{"compound": "Ba₂Ag₂Te₃", "space_group": "C2/m", "method": "r2SCAN+rVV10, with faces that a learned potential relaxed and DFT didn't", "5 nm particle formation energy from slabs optimized with a machine learning potential rather than DFT [eV/atom]": -1.113}
{"compound": "YMoF₆", "space_group": "R3̄", "method": "r2SCAN+U, with faces that a learned potential relaxed and DFT didn't", "5 nm particle formation energy from slabs optimized with a machine learning potential rather than DFT [eV/atom]": -3.478}
{"compound": "NiFeO(PO₄)", "space_group": "Pnma", "method": "r2SCAN+U+rVV10, with faces that a learned potential relaxed and DFT didn't", "5 nm particle formation energy from slabs optimized with a machine learning potential rather than DFT [eV/atom]": -1.878}
{"compound": "Sc₃Te", "space_group": "Cmcm", "method": "r2SCAN+rVV10, with faces that a learned potential relaxed and DFT didn't", "5 nm particle formation energy from slabs optimized with a machine learning potential rather than DFT [eV/atom]": -0.468}
{"compound": "AgAl₅Se₈", "space_group": "P4̄2m", "method": "r2SCAN+rVV10, with faces that a learned potential relaxed and DFT didn't", "5 nm particle formation energy from slabs optimized with a machine learning potential rather than DFT [eV/atom]": -0.790}
{"compound": "BaIrO5", "space_group": "P-1", "method": "r2SCAN, with faces that a learned potential relaxed and DFT didn't", "5 nm particle formation energy from slabs optimized with a machine learning potential rather than DFT [eV/atom]": -1.249}
{"compound": "Ti₃MoB₄", "space_group": "Amm2", "method": "r2SCAN, with faces that a learned potential relaxed and DFT didn't", "5 nm particle formation energy from slabs optimized with a machine learning potential rather than DFT [eV/atom]": -0.591}
{"compound": "HfPtAl", "space_group": "P6̄2c", "method": "r2SCAN, with faces that a learned potential relaxed and DFT didn't", "5 nm particle formation energy from slabs optimized with a machine learning potential rather than DFT [eV/atom]": -0.812}
{"compound": "Zr₅MnSb₂", "space_group": "I4/mcm", "method": "r2SCAN, with faces that a learned potential relaxed and DFT didn't", "5 nm particle formation energy from slabs optimized with a machine learning potential rather than DFT [eV/atom]": -0.313}
{"compound": "α-NaVO3", "space_group": "C2/c", "method": "r2SCAN, with faces that a learned potential relaxed and DFT didn't", "5 nm particle formation energy from slabs optimized with a machine learning potential rather than DFT [eV/atom]": -2.448}
{"compound": "CdMnAl₄Se₈", "space_group": "P4̄", "method": "r2SCAN, with faces that a learned potential relaxed and DFT didn't", "5 nm particle formation energy from slabs optimized with a machine learning potential rather than DFT [eV/atom]": -0.847}
{"compound": "PdRh₂Te₆", "space_group": "C2/m", "method": "r2SCAN+rVV10, with faces that a learned potential relaxed and DFT didn't", "5 nm particle formation energy from slabs optimized with a machine learning potential rather than DFT [eV/atom]": -0.271}
{"compound": "Ruddlesden–Popper SRO327", "space_group": "I4/mmm", "method": "r2SCAN, with faces that a learned potential relaxed and DFT didn't", "5 nm particle formation energy from slabs optimized with a machine learning potential rather than DFT [eV/atom]": -2.099}
{"compound": "6H-BaFeO3", "space_group": "P63/mmc", "method": "r2SCAN, with faces that a learned potential relaxed and DFT didn't", "5 nm particle formation energy from slabs optimized with a machine learning potential rather than DFT [eV/atom]": -2.134}